First-principles data

A freestanding nanowire (growth direction [010], diameter 0.95 nm) of TiSi₂ (No. 70) (axes chosen so that a < b < c, 42-atom Ti₁₄Si₂₈ repeat unit, axial transport at 300 K) was studied in PBEsol on rescaled r2SCAN geometries (remark: not checked against measurements; partly reconstructed from the ideal cut), where its G_ball equals 3.64 G₀, its specific ballistic conductance G_b/A equals 0.398 ×10¹⁵ S/m², its bulk-normalized ballistic conductance per area equals 0.667 and its conductivity relative to bulk at the same constant relaxation time equals 0.253.

Within RPBE on rescaled r2SCAN geometries, a freestanding nanowire (growth direction [100], diameter 0.84 nm) of Ir (No. 225) (temperature 300 K, axial current flow, 15 atoms in the 1D unit cell) (remark: not checked against measurements; the relaxation wasn't fully converged; functionals differ widely on its moments) is found to have a ballistic conductance at E − E_F = -0.2 eV of 6.94 G₀, a ballistic conductance at E − E_F = -0.1 eV of 8.70 G₀, a ballistic conductance at E − E_F = +0.1 eV of 8.36 G₀ and a ballistic conductance at E − E_F = +0.2 eV of 8.99 G₀.

Within r2SCAN meta-GGA, a freestanding nanowire (growth direction [111], diameter 1.73 nm) of Ta (No. 229) (temperature 300 K, axial current flow, 37 atoms in the 1D unit cell) (remark: not checked against measurements; magnetic here, unlike the bulk, perhaps spuriously; functionals differ widely on its moments; its moments gain little, and may vanish with more k-points; the k-mesh may miscount a channel) is found to have a ballistic conductance at E − E_F = -0.2 eV of 21.8 G₀, a ballistic conductance at E − E_F = -0.1 eV of 21.6 G₀, a ballistic conductance at E − E_F = +0.1 eV of 19.4 G₀ and a ballistic conductance at E − E_F = +0.2 eV of 19.4 G₀.

Within PBEsol on rescaled r2SCAN geometries, a freestanding nanowire (growth direction [100], diameter 1.06 nm) of MoSi₂ (No. 139) (longitudinal transport at 300 K, one 21-atom Mo₇Si₁₄ unit per period) (remark: not checked against measurements; functionals differ widely on its moments; its moments gain little, and may vanish with more k-points) is found to have a ballistic conductance at E − E_F = -0.2 eV of 8.40 G₀, a ballistic conductance at E − E_F = -0.1 eV of 7.57 G₀, a ballistic conductance at E − E_F = +0.1 eV of 5.42 G₀ and a ballistic conductance at E − E_F = +0.2 eV of 5.57 G₀.

Within r2SCAN meta-GGA, a freestanding nanowire (growth direction [111], diameter 1.24 nm) of Nb (No. 229) (temperature 300 K, axial current flow, 19 atoms in the 1D unit cell) (remark: not checked against measurements; magnetic here, unlike the bulk, perhaps spuriously; functionals differ widely on its moments) is found to have a ballistic conductance at E − E_F = -0.2 eV of 17.1 G₀, a ballistic conductance at E − E_F = -0.1 eV of 15.7 G₀, a ballistic conductance at E − E_F = +0.1 eV of 15.1 G₀ and a ballistic conductance at E − E_F = +0.2 eV of 14.8 G₀.

A freestanding nanowire (growth direction [010], diameter 0.58 nm) of IrSi (No. 62) (longitudinal transport at 300 K, one 6-atom Ir₃Si₃ unit per period) was studied in PBEsol on rescaled r2SCAN geometries (remark: not checked against measurements; its moments gain little, and may vanish with more k-points), where its G_ball equals 2.15 G₀, its specific ballistic conductance G_b/A equals 0.642 ×10¹⁵ S/m², its bulk-normalized ballistic conductance per area equals 0.926, its conductivity relative to bulk at the same constant relaxation time equals 0.719 and its G↑/(G↑ + G↓) in the ballistic limit (↑ = majority spin) equals 52 %.

A freestanding nanowire (growth direction [2-1-10], diameter 0.43 nm) of WC (No. 187) (longitudinal transport at 300 K, one 4-atom W₂C₂ unit per period) was studied in r2SCAN meta-GGA (remark: not checked against measurements; partly reconstructed from the ideal cut; another spin state competes), where its ballistic conductance at E − E_F = -0.2 eV equals 1.98 G₀, its ballistic conductance at E − E_F = -0.1 eV equals 2.07 G₀, its ballistic conductance at E − E_F = +0.1 eV equals 2.99 G₀ and its ballistic conductance at E − E_F = +0.2 eV equals 2.98 G₀.

A freestanding nanowire (growth direction [110], diameter 1.2 nm) of PtAl (No. 198) (longitudinal transport at 300 K, one 54-atom Al₂₇Pt₂₇ unit per period) was studied in PBEsol + non-self-consistent spin-orbit coupling on rescaled r2SCAN geometries (remark: not checked against measurements), where its G_ball equals 3.24 G₀, its specific ballistic conductance G_b/A equals 0.222 ×10¹⁵ S/m², its bulk-normalized ballistic conductance per area equals 1.11 and its conductivity relative to bulk at the same constant relaxation time equals 0.453.

Within r2SCAN meta-GGA, a freestanding nanowire (growth direction [100], diameter 0.61 nm) of NbP (No. 109) (longitudinal transport at 300 K, one 6-atom Nb₃P₃ unit per period) (remark: not checked against measurements) is found to have a G_ball of 4.97 G₀, a specific ballistic conductance G_b/A of 1.34 ×10¹⁵ S/m², a bulk-normalized ballistic conductance per area of 22.1 and a conductivity relative to bulk at the same constant relaxation time of 25.2.

Within DFT (PBEsol), a freestanding nanowire (growth direction [10-10], diameter 0.43 nm) of Co (No. 194) (temperature 300 K, axial current flow, 6 atoms in the 1D unit cell) (remark: not checked against measurements; a lower magnetic state may have been missed) is found to have a ballistic conductance at E − E_F = -0.2 eV of 1.65 G₀, a ballistic conductance at E − E_F = -0.1 eV of 2.09 G₀, a ballistic conductance at E − E_F = +0.1 eV of 3.89 G₀ and a ballistic conductance at E − E_F = +0.2 eV of 3.58 G₀.

Within RPBE on rescaled r2SCAN geometries, a freestanding nanowire (growth direction [100], diameter 1.01 nm) of Mo (No. 229) (temperature 300 K, axial current flow, 16 atoms in the 1D unit cell) (remark: not checked against measurements) is found to have a G_ball of 14.5 G₀, a specific ballistic conductance G_b/A of 1.39 ×10¹⁵ S/m², a bulk-normalized ballistic conductance per area of 1.12 and a conductivity relative to bulk at the same constant relaxation time of 0.707.

A freestanding nanowire (growth direction [10-10], diameter 0.99 nm) of TaN (No. 187) (longitudinal transport at 300 K, one 36-atom Ta₁₈N₁₈ unit per period) was studied in r2SCAN meta-GGA (remark: not checked against measurements; magnetic here, unlike the bulk, perhaps spuriously), where its ballistic conductance at E − E_F = -0.2 eV equals 2.31 G₀, its ballistic conductance at E − E_F = -0.1 eV equals 2.15 G₀, its ballistic conductance at E − E_F = +0.1 eV equals 1.85 G₀ and its ballistic conductance at E − E_F = +0.2 eV equals 1.76 G₀.